K2SiP2 (Ibam) by r²SCAN+rVV10 -> D_calc 2.10 g/cc, energy relative to competing phases -104 meV per atom, cohesive energy per atom 3.36 eV per atom
LiPbI3 (lithium lead iodide) (P3m1) by r²SCAN+rVV10 -> D_calc 5.12 g/cc, energy relative to competing phases 36 meV per atom, cohesive energy per atom 2.77 eV per atom
Hf2N2S (Immm) by r²SCAN+rVV10 -> D_calc 8.42 g/cc, energy relative to competing phases 68 meV per atom, cohesive energy per atom 7.19 eV per atom
Li3NaSiO4 (I4_1/a) by r2SCAN meta-GGA -> D_calc 2.49 g/cc, energy relative to competing phases -29 meV per atom, cohesive energy per atom 4.94 eV per atom
sodium barium oxide (Na4BaO3) (P3m1) by DFT (PBEsol) -> D_calc 3.68 g/cc
cesium barium phosphide (CsBaP7) (P2_1/m) by r²SCAN+rVV10 -> D_calc 3.01 g/cc, energy relative to competing phases 44 meV per atom, cohesive energy per atom 3.65 eV per atom
ZnScPS (P3m1) by r2SCAN meta-GGA -> D_calc 3.72 g/cc, energy relative to competing phases 25 meV per atom, cohesive energy per atom 4.27 eV per atom
zinc palladium fluoride (ZnPdF6) (R-3) by r²SCAN+rVV10 -> D_calc 5.08 g/cc, energy relative to competing phases -80 meV per atom, cohesive energy per atom 3.36 eV per atom; vs measured: density = 4.9 g/cm³ (LiSbF6 type, X-ray)
yttrium iridium iodide (YIrI) (C2/m) by r²SCAN+rVV10 -> D_calc 8.01 g/cc, energy relative to competing phases 548 meV per atom, cohesive energy per atom 5.12 eV per atom, total DOS at the Fermi energy 0.51 per eV per atom
Zr2Ir3Ga intermetallic (P6_3/mmc) by r2SCAN meta-GGA -> D_calc 13.82 g/cc, energy relative to competing phases 46 meV per atom, cohesive energy per atom 6.79 eV per atom, total DOS at the Fermi energy 0.67 per eV per atom
CaUO4 (R-3m) by r2SCAN meta-GGA -> D_calc 7.44 g/cc, cohesive energy per atom 6.63 eV per atom; vs measured: density = 7.45 g/cm³
cerium rhodium arsenide (CeRhAs) (Pnma) by r²SCAN+rVV10 -> D_calc 8.87 g/cc, energy relative to competing phases -37 meV per atom, cohesive energy per atom 5.65 eV per atom